Computed values

Crystal & Symmetry & Method & Result \\
\hline
ordered Mg$_{0.5}$Zn$_{0.5}$F$_2$ & Pnc2, #30 & DFT-r2SCAN & √⟨u_a²⟩ of F at 298 K 0.092 angstrom; u$_{rms}$(F) along b at 298 K 0.099 angstrom; root mean square atomic displacement (F, ∥ c, 298 K) 0.096 angstrom \\
ordered W$_{0.75}$Mo$_{0.25}$ & P4/mmm, #123 & DFT-r2SCAN & root mean square atomic displacement (W, ∥ c, 298 K) 0.046 angstrom; √⟨u_⊥c²⟩ of W at 298 K 0.046 angstrom; root mean square atomic displacement (Mo, ∥ c, 298 K) 0.047 angstrom; √⟨u_⊥c²⟩ of Mo at 298 K 0.047 angstrom \\
SrMg2V2O8 & I41cd & DFT-r2SCAN & root mean square atomic displacement (Sr, ∥ c, 298 K) 0.111 angstrom; √⟨u_⊥c²⟩ of Sr at 298 K 0.104 angstrom; root mean square atomic displacement (Mg, ∥ c, 298 K) 0.072 angstrom; √⟨u_⊥c²⟩ of Mg at 298 K 0.080 angstrom; root mean square atomic displacement (V, ∥ c, 298 K) 0.070 angstrom; √⟨u_⊥c²⟩ of V at 298 K 0.067 angstrom \\
CuTeSeCl & P21/c & r2SCAN+rVV10 & √⟨u_a²⟩ of Cu at 298 K 0.119 angstrom; u$_{rms}$(Cu) along b at 298 K 0.146 angstrom; root mean square atomic displacement (Cu, ∥ c, 298 K) 0.158 angstrom; √⟨u_a²⟩ of Te at 298 K 0.116 angstrom; u$_{rms}$(Te) along b at 298 K 0.128 angstrom; root mean square atomic displacement (Te, ∥ c, 298 K) 0.130 angstrom \\